the aqueous oxidation of the Si-Si bond of Si(SiH3)(CH3)(OH)-SiH3 (a cluster model of silicon with carbon) by H2O2, 3 further explicit waters, etchant at 1 mol/L, multistep oxidation by B3LYP-D4/C-PCM (remark: this method missed its lab check) => Gibbs energy rise at 25 °C (between the two points that set ωB97M-V's barrier) 111.4 kJ/mol
isolated neutral Li–Si diatomic system, zero of energy at infinitely separated atoms, lowest electronic state obtained by scalar-relativistic r²SCAN (remark: not checked against measurements) => interaction energy (1.2 Å apart) 8.380 eV, interaction energy (1.3 Å apart) 6.072 eV, interaction energy (1.4 Å apart) 4.295 eV, interaction energy (1.5 Å apart) 2.529 eV, interaction energy (1.6 Å apart) 1.159 eV, interaction energy (1.8 Å apart) -0.625 eV